First-principles data

the reaction Mo(acac)3(g) + 9/2 N2H4(g) → Mo(s) + 9 HCN(g) + 6 CO(g) + 15 H2(g) (acac: acetylacetonate) was studied in ωB97M-V with measured sublimation enthalpies (remark: this method missed its lab check), where its ΔrH(298 K) equals 14.93 eV.